Calculated properties

| Crystal | Space group | Case | Method | Remark | Isotropic part of the ²⁵Mg hyperfine tensor [MHz] | b(²⁵Mg) = (A∥ − a)/2 [MHz] |
|---|---|---|---|---|---|---|
| MgO | Fm-3m | N on O's site next to a vacancy of Mg, charge 0, spin 1/2, about Cs symmetry, nucleus: Mg with 5 O at 2.03 to 2.16 Å and 1 N at 2.21 Å, 2.21 Å from the atom with the most spin, mean of 2 alike | HSE06 | this charge is never the stable one; the isotropic part lacks core polarization | 2.77 | -0.15 |